| Compound | Space group | Method | Result |
|---|---|---|---|
| Ti₂AlB₂ | P-6m2 | GGA-PBEsol | PBEsol (∂P/∂T)_V at 300 K 3.10 MPa/K |
| LiCaIrH₆ | P3m1 | HSE | calculated band gap 4.83 eV |
| RbNa₃Mg₄F₁₂ | Pmc2₁ | r²SCAN | formation energy -3.50 eV per atom |
| SnSb₂Te | R-3m | r²SCAN | spectral bandwidth of optical hyperbolicity 0.00 eV; CIE 1976 a,b chroma 0.00; CIE L* 94; a* (+ red, − green) 0.00; b* color value (+ yellow, − blue) 0.00; smallest eigenvalue of the plasma frequency tensor 2.24 eV |
| In3SbSe2 | P3m1 | r2SCAN+rVV10 | volumetric mass density 5.54 g cm⁻³; energy relative to the most stable decomposition products 82 meV per atom; cohesive energy 3.11 eV per atom; DOS(E_F) 0.05 per eV per atom |
| CsSnI2Cl | Pnma | r2SCAN+rVV10 | calculated band gap 2.51 eV |
| NaAlTe2 | I-42d | r²SCAN | calculated minimum direct band gap 2.87 eV |
| V5BeB3P3 | P3m1 | phonons alone in r2SCAN, at 300 K | electron MFP at 300 K from r²SCAN 7.8 nm |
| Pb₃BiCuSnTe₆ | P6₃ | GGA-PBEsol | formation energy -0.19 eV per atom |
| Y₃Sc₂Ge₃ | P6₃/mcm | r²SCAN | volumetric mass density 5.19 g cm⁻³; cohesive energy 4.93 eV per atom; DOS(E_F) 0.481 per eV per atom |
| LiSrAs | Pnma | r2SCAN, of the electrons alone, at long wavelengths | Δn 0.054; refractive index (RI) 2.764 |
| BiCl | C2/m | r2SCAN+rVV10 | maximum eigenvalue of the hole effective-mass tensor 1.04 m_e; VB1–VB2 splitting at the VBM 0.27 eV; minimum interband spacing to the next-higher band over near-edge electron states 0.25 eV; minimum splitting between the top two valence bands near the VBM 0.17 eV; average effective mass of the heavier carrier 0.44 m_e; electron–hole directional contrast 9.9 |